Computed values

crystal, space group, case, functional, remark, result
Zr5P2S4, R-3m, -, r²SCAN-L, -, electronic density of states near the Fermi level (within about 0.4 eV) 0.376 states/eV per atom
AuCu4Sn, "F-43m, cubic", "neutral v_{Au} defect, periodic cell with 24 atoms", optB88-vdW, -, electronic density of states near the Fermi level (within about 0.4 eV) 0.380 states/eV per atom
Hf2Ta3VC6, P3m1, "Ti substituting for Hf (site 2 of 2), 1 in 8", r²SCAN, -, electronic density of states near the Fermi level (within about 0.4 eV) 0.277 states/eV per atom
HfTaNb2Ni4Si8, "I4mm, tetragonal", -, HSE03, -, electronic density of states near the Fermi level (within about 0.4 eV) 0.259 states/eV per atom; spin polarization ratio near the Fermi energy -19.02 %; max. atomic spin moment m_s 0.573 Bohr magnetons
Hf3ZrN4, P-6m2, "neutral Hf vacancy (site 2 of 2), 32-atom cell", SCAN, -, electronic density of states near the Fermi level (within about 0.4 eV) 0.245 states/eV per atom
Ca2Ni4PAs3, "P-4m2, tetragonal", "S_{P} defect, on 1 of 4 sublattice sites", GGA-PBEsol, -, electronic density of states near the Fermi level (within about 0.4 eV) 0.566 states/eV per atom
Pd3MnS4, "P42/m, tetragonal", -, BEEF-vdW, -, electronic density of states near the Fermi level (within about 0.4 eV) 0.441 states/eV per atom; spin polarization ratio near the Fermi energy -2.47 %; max. atomic spin moment m_s 3.952 Bohr magnetons
SrMoNiP2, I-4m2, "neutral C interstitial, 25-atom cell", TM, -, electronic density of states near the Fermi level (within about 0.4 eV) 0.476 states/eV per atom
YPtP, "P-6m2, hexagonal", -, r²SCAN+rVV10, -, electronic density of states near the Fermi level (within about 0.4 eV) 0.352 states/eV per atom
WMo9Ge6, "C2, monoclinic", -, BEEF-vdW, -, electronic density of states near the Fermi level (within about 0.4 eV) 0.699 states/eV per atom
ZrTi5Co4Si6, "Amm2, orthorhombic", -, r²SCAN, -, electronic density of states near the Fermi level (within about 0.4 eV) 0.729 states/eV per atom; mixing enthalpy with respect to Cmcm Zr3Co2Si3 and Cmcm Ti3Co2Si3 7.135 meV per atom
RuRhNiAl3, P4mm, "Cd substituting for Al (next to 6 Al, 4 Ni and 4 Ru), 1 in 12", r²SCAN+rVV10, -, electronic density of states near the Fermi level (within about 0.4 eV) 0.332 states/eV per atom
ZnC, P-3m1, "B substituting for C, 1 in 18", r²SCAN+D3(BJ), -, electronic density of states near the Fermi level (within about 0.4 eV) 0.138 states/eV per atom
MoSi2-type Cr2Al, -, "Hf_{Cr} defect, on 1 of 18 sublattice sites", SCAN+rVV10, -, electronic density of states near the Fermi level (within about 0.4 eV) 0.711 states/eV per atom
Pt3Si, C2/m, "Fe substituting for Pt (site 1 of 3), 4.17% Fe", HSE, -, electronic density of states near the Fermi level (within about 0.4 eV) 0.235 states/eV per atom; spin polarization ratio near the Fermi energy -10.38 %; total spin moment per cell 3.148 Bohr magnetons; max. atomic spin moment m_s 3.409 Bohr magnetons
Zr2AuGe2, "P4/mbm, tetragonal", -, GGA-PBEsol, -, electronic density of states near the Fermi level (within about 0.4 eV) 0.413 states/eV per atom
La3RhAg2In3, P31m, "neutral In-on-Ag antisite, 27-atom cell", optB88-vdW, -, electronic density of states near the Fermi level (within about 0.4 eV) 0.856 states/eV per atom
MoPt3Ni3, "P63/m, hexagonal", "neutral v_{Ni} defect, periodic cell with 28 atoms", r²SCAN, -, electronic density of states near the Fermi level (within about 0.4 eV) 0.914 states/eV per atom
Ta3RuSe8, "Cm, monoclinic", "Bi_{Se} defect (site 3 of 4), on 1 of 16 sublattice sites", DFT-LDA, "doubtful: the cells may differ in a second way, such as a distortion that only some of them made, so their differences needn't come from the stated change", electronic density of states near the Fermi level (within about 0.4 eV) 0.426 states/eV per atom
Hf5ZrC3N3, "Amm2, orthorhombic", "S_{N} defect (next to 5 Hf and 1 Zr), 16.7% S substitution", HSE, -, electronic density of states near the Fermi level (within about 0.4 eV) 0.184 states/eV per atom
V6PtIn, "Pm-3, cubic", "Au_{Pt} defect, on 1 of 4 sublattice sites", r²SCAN+D3(BJ)+SOC, -, electronic density of states near the Fermi level (within about 0.4 eV) 1.186 states/eV per atom
PtTiNb2S8, "P3m1, trigonal", "neutral S_{i} defect, periodic cell with 36 atoms", HSE06+D3(BJ), -, electronic density of states near the Fermi level (within about 0.4 eV) 0.269 states/eV per atom
MnFe2Pt4Ni4, "Immm, orthorhombic", -, optPBE-vdW, -, electronic density of states near the Fermi level (within about 0.4 eV) 1.117 states/eV per atom; spin polarization ratio near the Fermi energy -27.94 %; max. atomic spin moment m_s 3.437 Bohr magnetons
La2Rh4CuSn3, P-4m2, "neutral Sn vacancy (4-fold site), 30-atom cell", r²SCAN+SOC, -, electronic density of states near the Fermi level (within about 0.4 eV) 0.537 states/eV per atom
CaCu2Zn3, P6/mmm, -, GGA-PBEsol, -, electronic density of states near the Fermi level (within about 0.4 eV) 0.436 states/eV per atom
NbMo3S4Se4, -, "Fe_{Mo} defect (next to 2 S and 4 Se) in a sheet, 11.1% Fe substitution", GFN1-xTB (tight binding), -, electronic density of states near the Fermi level (within about 0.4 eV) 0.490 states/eV per atom
Y3Cu2In3, P31m, "neutral In vacancy, 24-atom cell", r²SCAN, -, electronic density of states near the Fermi level (within about 0.4 eV) 0.626 states/eV per atom
UWC2, "Pnma, orthorhombic", -, r²SCAN, -, electronic density of states near the Fermi level (within about 0.4 eV) 0.934 states/eV per atom
TiNb7, "I4/mmm, tetragonal", "Ta_{Nb} defect (site 2 of 3), on 1 of 28 sublattice sites", HISS, -, electronic density of states near the Fermi level (within about 0.4 eV) 1.176 states/eV per atom
Y2AuZn, P4/mmm, -, HSE, -, electronic density of states near the Fermi level (within about 0.4 eV) 0.504 states/eV per atom
Zr2PtNiGe4, "Pm, monoclinic", -, DFT-LDA, -, electronic density of states near the Fermi level (within about 0.4 eV) 0.465 states/eV per atom
TiTa2V3C3, "P3m1, trigonal", "Fe_{V} defect (site 1 of 3), on 1 of 12 sublattice sites", WC, -, electronic density of states near the Fermi level (within about 0.4 eV) 0.633 states/eV per atom